## Na2Se2Sr (P-3m1)
PBEsol+D3(BJ) results
atomic volume: 25.9 Å^3/atom

## B3 beryllium selenide, -1% biaxial strain in the (111) plane
WC results
electron effective mass: 0.33 m₀

## CsPuCO5 (P63/mmc)
MACE-MPA-0 (machine-learned potential) results
bulk modulus: 33 GPa

## Au6BBi2 (Fm-3m)
LAK results
atomic volume: 20.8 Å^3/atom

## Mg3CrO6 (R3)
PBEsol results
atomic volume: 9.9 Å^3/atom

## Mn3P (P6_322)
PBEsol results
remark: not the ground state
electronic DOS in a window of about ±0.2 eV centered on the Fermi energy: 1.065 states/eV per atom
spin polarization P close to the Fermi level: 35.37 %
largest atomic spin magnetic moment: 1.718 μB

## Ag2Zn2AlGaS6 (P1)
PBEsol results
ΔEf: -0.69 eV/atom

## ilmenite-type ZnSiO3 (R-3), +3.6% uniaxial strain along [0001]
r²SCAN results
computed lowest direct band-gap energy E_dir: 4.486 eV

## SeSn3Te2 (I4/mmm), +1.5% uniaxial strain along [001]
r²SCAN results
atomic volume: 31.1 Å^3/atom

## ordered Hf0.5Ti0.5Ir2Zn (I-4m2), +0.8% biaxial strain in the (001) plane
r²SCAN results
atomic volume: 14.9 Å^3/atom

## Pt4Ta3 (I4/mmm)
PET-OMAD-S (machine-learned potential) results
min. optical phonon freq. at Γ (imag. as negative): 70.64 cm^-1

## MgPtRhSc (F-43m)
LAK results
atomic volume: 16.6 Å^3/atom

## In2SSn (I-42d)
GAM results
ΔEf: -0.09 eV/atom

## Hg2S2SeZn (C2)
r²SCAN+rVV10 results
atomic volume: 22.9 Å^3/atom

## Y4N2STeSe (P-1), P-1 order with 80% unlike pairs
r²SCAN results
electron effective mass: 0.70 m₀

## AsAuO2 (C2/m)
r²SCAN results
remark: doubtful: it includes the strain energy of another functional's geometry
ΔEf: -0.66 eV/atom

## Ir4PdTa5 (P4/mmm)
optPBE-vdW results
atomic volume: 16.3 Å^3/atom

## AuCu2Pd3Pt2 (C2/m), +1.2% uniaxial strain along [010]
r²SCAN results
maximum first-shell bond length around palladium: 2.760 Å
mean transverse normal strain: -0.467 %

## HfNi (P31m)
r²SCAN+rVV10 results
electronic DOS in a window of about ±0.4 eV centered on the Fermi energy: 0.818 states/eV per atom

## Hf2Sn3Ti3Zr (Amm2)
PBEsol results
ΔEf: -0.45 eV/atom

## C8H12S4 (P-1), at 4.5 GPa
HSE06+D3 results
electron effective mass: 1.43 m₀

## C10H8N2S2 (P2_1/c), at 3 GPa
HISS results
computed lowest direct band-gap energy E_dir: 3.962 eV
orientationally averaged effective hole mass (harmonic average): 0.970 m₀

## CSi8Sn (R3m)
PET-MAD-S 1.6 (machine-learned potential) results
atomic volume: 19.4 Å^3/atom

## CdLaPS (R-3m), +3.6% shear strain between [0001] and [1-100]
r²SCAN results
computed Eg: 0.94 eV

## LaNbO6Sn2 (R-3)
LAK results
computed lowest direct band-gap energy E_dir: 2.843 eV

## CrB2 (chromium diboride) (Cmmm), spins 90° spiral
LDA results
remark: doubtful: it includes the strain energy of another functional's geometry
ΔE relative to the FM-initialised state: -13.28 meV per Cr atom

## ordered Be2MgSe0.5Te2.5 (Cm)
r²SCAN results
remark: doubtful
orientationally averaged effective hole mass (harmonic average): 0.398 m₀

## AlO6V2 (C2/m)
r²SCAN results
ΔEf: -2.71 eV/atom

## C4TaW2Zr (P2/m)
OFR2 results
computed Eg: 0.00 eV

## CdF6Pb (R-3)
PET-MAD-S 1.6+D3(BJ) (machine-learned potential) results
atomic volume: 12.0 Å^3/atom

## Al3CoGaRuSc3 (Pm), Pm order with 67% unlike pairs
PBEsol results
ΔEf: -0.58 eV/atom

## Cs2SnF6 (cesium hexafluorostannate(IV)) (Fm-3m)
PBEsol results
remark: without LO-TO splitting
highest Γ-point phonon frequency: 540 cm^-1